Simulation summary

| crystal | space group | system | theory | remark | accepting-mode phonon energy ħΩ for charge state +1, along the +1/0 configuration coordinate [meV] | structural relaxation energy of the q = 0 state from the atomic positions of the q = +1 state [eV] | HR factor, q = 0, starting at the q = +1 geometry | accepting-mode phonon energy ħΩ for charge state 0, along the +1/0 configuration coordinate [meV] | full width at half maximum of the emission band at 0 K for electron capture at charge +1 [eV] |
|---|---|---|---|---|---|---|---|---|---|
| monoclinic hafnium dioxide | No. 14 | Sn-on-Hf substitution (SnHf), N↑ − N↓ equivalent to 1 μB at q = +1 and 0 μB at q = 0 | DD-r²SCAN | such values missed their lab check | 27 | 1.33 | 39 | 29 | 0.55 |